tetragonal GaAl₄P₅ (I4̄) (under biaxial strain of +0.8% in the (001) plane) was studied in DFT (PBEsol), where its calculated lowest direct band-gap energy E_dir equals 2.018 eV.